Ag2HgI2S in Cmc21 was studied in r²SCAN+rVV10, where its elastic constant (C11) equals 41.6 GPa, its elastic constant (C12) equals 29.4 GPa, its elastic constant (C13) equals 25.5 GPa, its elastic constant (C22) equals 36.5 GPa, its elastic constant (C23) equals 19.8 GPa and its elastic constant (C33) equals 45.2 GPa.
Au2BaGaGe in P4/nmm was studied in r2SCAN, where its elastic constant (C11) equals 121 GPa, its elastic constant (C12) equals 36.3 GPa, its elastic constant (C13) equals 59.4 GPa, its elastic constant (C33) equals 103 GPa, its elastic constant (C44) equals 37.0 GPa and its elastic constant (C66) equals 18.6 GPa.